Simulation summary

With DFT-r2SCAN, we obtain for RbKPd (P63/mmc, No. 194) a net magnetization of 0.0 Bohr magnetons per atom.

Calculations on LiBeAl2 (Cmcm, No. 63) with DFT-r2SCAN yield a net magnetization of 0.0 Bohr magnetons per atom.

With DFT-r2SCAN, we obtain for FrRaBiThO6 (P4/nmm, No. 129) a net magnetization of 0.0 Bohr magnetons per atom.

Calculations on Ta3Nb2Si2B (Fmmm, No. 69) with DFT-PBE yield a net magnetization of 0.0 Bohr magnetons per atom.

With r2SCAN+U, we obtain for Cu2Mn3F10 (P-1) (remark: the magnetic order is undecided) a net magnetization of 0.0 Bohr magnetons per atom.

With DFT-r2SCAN, we obtain for HfPtSi (Pnma, No. 62) a net magnetization of 0.0 Bohr magnetons per atom.

With DFT-r2SCAN, we obtain for Cs3Mn4F12 (P4/mmm, No. 123) (remark: the magnetic order is undecided) a net magnetization of 0.0 Bohr magnetons per atom.

Calculations on CuVSe3 (Pnma) with r2SCAN+D4 (remark: the magnetic order is undecided) yield a net magnetization of 0.0 Bohr magnetons per atom.

With DFT-r2SCAN, we obtain for CrRe2Ir2 (P63/mmc, No. 194) a net magnetization of 0.0 Bohr magnetons per atom.

With DFT-r2SCAN, we obtain for Ca2MgSi6 (P-3m1, No. 164) a net magnetization of 0.0 Bohr magnetons per atom.

With rev-vdW-DF2, we obtain for ScOF (Pmmn, No. 59) a net magnetization of 0.0 Bohr magnetons per atom.

Calculations on BaSrThO4 (Cmc21, No. 36) with DFT-r2SCAN yield a net magnetization of 0.0 Bohr magnetons per atom.

With rev-vdW-DF2, we obtain for HgO (Ama2, No. 40) a net magnetization of 0.0 Bohr magnetons per atom.

Calculations on Y2Co2Ni15 (P63/mmc, No. 194) with DFT-r2SCAN yield a net magnetization of 0.6 Bohr magnetons per atom.

Calculations on La2O3 (R-3c, No. 167) with r2SCANh yield a net magnetization of 0.0 Bohr magnetons per atom.

With DFT-r2SCAN, we obtain for LiBH4 (P31c, No. 159) a net magnetization of 0.0 Bohr magnetons per atom.

With r2SCAN+rVV10, we obtain for Cs2AgGaBr6 (P21/m, No. 11) a net magnetization of 0.0 Bohr magnetons per atom.

With DFT-PBE, we obtain for SrRh3B (Pm-3m, No. 221) a net magnetization of 0.0 Bohr magnetons per atom.

Calculations on Ca3CTe (Pm-3m, No. 221) with r2SCAN+rVV10 yield a net magnetization of 0.0 Bohr magnetons per atom.

Calculations on Ba2VO4 (I4/mmm, No. 139) with PBE+U yield a net magnetization of 0.0 Bohr magnetons per atom.

With DFT-r2SCAN, we obtain for Y3Fe4Ni2Ge3Si3 (Imm2, No. 44) a net magnetization of 0.0 Bohr magnetons per atom.

Calculations on NaI7O18 (P3, No. 143) with r2SCAN+rVV10 yield a net magnetization of 0.0 Bohr magnetons per atom.

Calculations on Be9Al2P8 (P-4, No. 81) with DFT-r2SCAN yield a net magnetization of 0.0 Bohr magnetons per atom.

With DFT-r2SCAN, we obtain for V2Mn4AlSi (P4/mmm, No. 123) a net magnetization of 1.1 Bohr magnetons per atom.

Calculations on CsK2Ag3Sb2 (R-3m) with DFT-r2SCAN yield a net magnetization of 0.0 Bohr magnetons per atom.

Calculations on Mg5Tl (R3, No. 146) with DFT-r2SCAN yield a net magnetization of 0.0 Bohr magnetons per atom.

Calculations on BiRe2O6 (C2/c, No. 15) with DFT-r2SCAN yield a net magnetization of 0.0 Bohr magnetons per atom.

With rev-vdW-DF2, we obtain for Bi2O2S (Pnnm, No. 58) a net magnetization of 0.0 Bohr magnetons per atom.

With DFT-HSE06, we obtain for Tl2MgO4 (P4122, No. 91) a net magnetization of 0.0 Bohr magnetons per atom.

With DFT-PBE, we obtain for CoAsTe (Pmn21, No. 31) a net magnetization of 0.0 Bohr magnetons per atom.

With r2SCAN+rVV10, we obtain for Be3SbN3 (P-3, No. 147) a net magnetization of 0.0 Bohr magnetons per atom.

With DFT-PBE, we obtain for MnP (P213, No. 198) a net magnetization of 0.0 Bohr magnetons per atom. Measurements on MnP (Pnma) find a saturation moment per atom of 0.65 μB (saturation moment per Mn atom).